Calculated properties

orthorhombic Mo2 P1 Sn1 (Pmn21) / PBEsol / average volume per atom 17 Å³/atom
monoclinic As1 Mg2 P3 Sn2 (C2), +1.5% biaxial strain in the (001) plane / HISS / average volume per atom 26 Å³/atom
trigonal Al3 As1 In1 P3 (P3m1) / LDA / average volume per atom 22 Å³/atom
tetragonal Al1 K1 S2 (I-4m2) / revTPSS / average volume per atom 23 Å³/atom